{"formula": "AuIn2", "sg": "Fm-3m", "case": "-0.8% uniaxial strain along [111]", "xc": "HISS", "remark": "without LO-TO splitting", "highest-frequency Γ mode without LO–TO splitting [cm⁻¹]": 126}
{"formula": "In4SbBi3", "sg": "P-43m", "xc": "rev-vdW-DF2", "remark": "without LO-TO splitting", "highest-frequency Γ mode without LO–TO splitting [cm⁻¹]": 152}